Simulation summary

When the reaction O-H* + MoO2Br2 → O-MoO2Br* + HBr at a full inhibitor layer of (dimethylamino)trimethylsilane (bound by SiMe3(NMe2) + H* → SiC3H9* + C2H7N; 2.8 per nm²) on a-SiO2 (4.1 OH/nm²) (1.45 nm² cell, gas at 10 Pa) is calculated with transition-state theory on r2SCAN+rVV10 (remark: not checked against measurements; one patch of a glass that a learned potential made; the slab has a lower form; with estimated vibrations), the log10 of the net rate per site in s⁻¹, ignoring competing reactions (250 °C) is -9.1, the log10 of the net rate per site in s⁻¹, ignoring competing reactions (400 °C) is -7.4 and the log10 of the net rate per site in s⁻¹, ignoring competing reactions (550 °C) is -6.2.
We ran DD-PBE0 on HSE06 geometries on a Zn-vacancy complex in Si (silicon) (charge -2, spin 1, about C3v symmetry, nucleus: Si with 3 Si at 2.33 to 2.36 Å and 1 Zn at 2.38 Å, 4.33 Å from the atom with the most spin, mean of 3 alike) and found that its net spin on the atom (in its Voronoi cell) is 0.033 electrons.
When Ni on Mo's site in 2H-MoS2 [P63/mmc] is calculated with r2SCAN+rVV10 (remark: this charge state isn't settled), the Bader charge of the Ni atom (defect charge 0) is 0.58 e, the Bader charge of the Ni atom (defect charge -1) is 0.57 e and the Bader charge of the Ni atom (defect charge -2) is 0.57 e.
We ran rev-vdW-DF2 on a single W adatom on hydroxylated α-Al2O3(0001), with 15.3 bridging OH per nm² (unreacted with the surface) (remark: the same calculation in r2SCAN+rVV10 missed its lab check) and found that its binding energy against the free atom (positive if bound) is 1.26 eV.
When diffusion of the P_N-V_N complex in GaN (gallium nitride) (path: the lowest for long-range travel, charge +1) is calculated with r2SCAN (remark: a rival form or path lies close; a doubtful electronic state; not checked against measurements), the migration barrier at a hydrostatic volume change of -1.5% is 4.418 eV, the migration barrier at a hydrostatic volume change of +1.5% is 4.318 eV, the migration barrier at -2% biaxial strain in the (001) plane is 4.598 eV, the migration barrier at +2% biaxial strain in the (001) plane is 4.111 eV, the migration barrier at -1% strain under uniaxial stress along [100] in the most favourable orientation is 4.344 eV and the migration barrier at +1% strain under uniaxial stress along [100] in the most favourable orientation is 4.289 eV.
We ran RPBE on Re substituting for Al in Al3Sc (scandium trialuminide) [Pm-3m] (remark: not checked against measurements) and found that its formation energy relative to that of Re's most stable site (extreme Al-rich limit, where a native defect costs no energy) is 0.34 eV, its formation energy relative to that of Re's most stable site (extreme Sc-rich limit, where a native defect costs no energy) is 0.00 eV and its formation energy relative to that of Re's most stable site (chemical potentials midway between their two extremes) is 0.00 eV.
We ran r2SCAN-D4//rev-vdW-DF2 on solid Pr(C5HMe4)3 (C5HMe4 has SMILES Cc1c(C)c(C)[cH-]c1C) (molecular crystal, space group R-3, 2 formula units per primitive cell) (remark: the same calculation in rev-vdW-DF2 missed its lab check on differences between like compounds) and found that its static sublimation energy (no vibrations) is 134.6 kJ/mol, its sublimation enthalpy at 298 K is 130.3 kJ/mol and its D4 dispersion part of the static sublimation energy is 91.0 kJ/mol.
We ran r2SCAN-D4//PBE0-D3(BJ) on the gas-phase reaction MoOF → MoO + F and found that its reaction enthalpy at 298 K is 586.5 kJ/mol.
We ran r2SCAN ΔSCF on Cl substituting for O neighboring Ge substituting for Zr in baddeleyite (zirconia) (charge +1, on the O site with 3 Zr at 2.05 to 2.16 Å, atom: Ge with 5 O at 1.83 to 1.96 Å and 1 Cl at 2.32 Å, part of the defect) (remark: such values missed their lab check) and found that its core-level Ge 2p binding-energy shift (relative to Ge on Zr's site at charge 0) is 0.29 eV, its initial-state part of the Ge 2p shift (relative to Ge on Zr's site at charge 0) is 0.31 eV and its final-state (screening) part of the Ge 2p shift (relative to Ge on Zr's site at charge 0) is -0.02 eV.
We ran r2SCAN+rVV10 on Cr single atom on free-standing 1L 1H-MoS2 with three S column vacancies about one ring (at the transition state for passing through) and found that its distance from the sheet's mid-plane is 0.00 Å, its Bader charge of Cr is 0.49 e, its Hirshfeld moment of Cr is 2.43 μB, its net spin moment is 4 μB, its shortest Cr-Mo distance is 2.22 Å and its shortest Cr-S distance is 2.46 Å.
We ran rev-vdW-DF2 on SiH3I adsorbed on the Si-terminated TiSi(210) surface (b < c < a) and found that its shortest bond from adsorbate Si to surface Ti is 2.56 Å, its shortest bond from adsorbate Si to surface Si is 2.61 Å, its shortest bond from adsorbate H to surface Ti is 1.84 Å, its shortest bond from adsorbate I to surface Ti is 2.91 Å, its longest Si-H bond length within the adsorbate is 1.64 Å and its Si-I bond length within the adsorbate is 2.77 Å.
We ran r2SCAN on S substituting for As in cubic boron arsenide [F-43m] (charge +1) and found that its on-site force constant of S (in any direction) is 14.8 eV/Å².
We ran scalar-relativistic LDA on a pair of neutral Ar and Zr atoms in vacuum (lowest electronic state found, relative to the separate atoms) (remark: not checked against measurements) and found that its interaction energy (0.6 Å apart) is 764.1 eV, its interaction energy (0.7 Å apart) is 476.5 eV, its interaction energy (0.8 Å apart) is 306.1 eV, its interaction energy (0.9 Å apart) is 197.6 eV, its interaction energy (1 Å apart) is 128.3 eV and its interaction energy (1.1 Å apart) is 86.19 eV.
When oxygen vacancy near the a-SiO2/a-InGaZnO4 interface (5.6 Å into the amorphous SiO2 from interface 2, at a site bonded to 2 Si) is calculated with TASK (remark: one site in one model; shallow levels aren't counted), the stable charge with the Fermi level at the VBM of amorphous InGaZnO4 is 2 e and the stable charge with the Fermi level at the CBM of amorphous InGaZnO4 is 0.00 e.
We ran r2SCAN+rVV10 on the reaction Si-N + H2O → Si-OH + H-N of one molecule with one Si-N bond in amorphous SiBCN with 8% H (modelled as Si28B24N54C8H10) (at one 1.84 Å bond picked for a low transition state, with the attacked Si bonded to 4 N, and the leaving N to 3 Si at angles of 108° and 129° to the bond) (remark: the glass is a bond-switching model; this glass's gap and easiest reactions may be those of defects) and found that its zero-point correction to the energy of the molecule beside the bond before it reacts (relative to the free gas and the empty glass) is 0.09 eV, its zero-point correction to the transition-state energy (relative to the free gas and the empty glass) is 0.06 eV and its zero-point correction to the reaction energy (from the free gas and the empty glass) is 0.14 eV.
When the exit-channel complex of the gas-phase TiCl4 + Al(C2H5)3 → Ti(C2H5)Cl3 + Al(C2H5)2Cl ligand exchange (singlet) is calculated with ωB97X-D3(BJ), the Al-Cl distance (bond that the reaction forms) is 2.27 Å and the Al-Cl Mayer bond order (bond that the reaction forms) is 0.63.